Computed values

BaMn2Bi2 (I4/mmm), Sb substituting for Bi, 1 in 10 | r2SCAN meta-GGA (remark: not the ground state) | a-axis lattice constant: 4.586 Å | lattice constant c: 14.45 Å | ⟨d_NN⟩ (dopant site, 4-fold coordination): 2.804 Å | relative change in volume per atom: -0.614 %
triclinic Sc5CNCl7 (P-1, No. 2), far pair | MS-B86bl | density of states N(E) averaged over approximately E_F ± 0.4 eV: 0.287 states/eV per atom
tetragonal In4Ga3AlSe8 (P-42m, No. 111), point defect Al_In[0], 32-atom cell | MS-PBEl | density of states N(E) averaged over approximately E_F ± 0.4 eV: 0.126 states/eV per atom
orthorhombic Pd3Se2 (Cmcm, No. 63), (100) surface plane, 7.1 Å film | r2SCAN+SOC (remark: doubtful) | density of states N(E) averaged over approximately E_F ± 0.2 eV: 0.520 states/eV per atom